Computed values

Compound  Case  Functional  Remark  r(O-La) [Å]  O–Zr(ads) bond length [Å]
hexagonal La₂O₃(0001) hydroxylated to 10.0 OH groups/nm²  surface O atom (bonded to 2 La, and to Zr of the adsorbate; 0.2 Å below the adsorbate-free surface's top heavy atom; one of 2 alike) beside the adsorbed product of the step O-H* + O-Zr(NEtMe)3* → (O)2Zr(NEtMe)2* + HNEtMe (earlier: Zr(NEtMe)4 binds at O-H and loses NEtMe as HNEtMe), coverage 0.83 per nm²  r2SCAN+rVV10  one of several forms of this termination; the surface is metastable, as it has a lower form; the product may have lower forms  2.46  1.98